DFT (r2SCAN) gives a Ga atom (bonded to 5 O; 2.04 Å from the defect) at an O vacancy holding one H (charge +1; as H on metal; the missing O was bonded to 2 In and 1 Ga; nearest metals In at 2.0 Å, Ga at 2.0 Å, In at 2.1 Å, Ga at 3.0 Å and In at 3.5 Å) in InGaZnO4 (amorphous, low density, 5.24 g/cm³) (remark: not checked against measurements; a learned potential made the glass; without the cell's charged background, about 0.2 eV higher per unit of positive charge; with the core hole its sign may differ) an initial-state contribution to the Ga 1s binding energy shift from the average over Ga atoms in the defect-free film of 0.51 eV and an initial-state Ga 1s core-level binding energy shift relative to the same atom in the defect-free structure of -0.08 eV.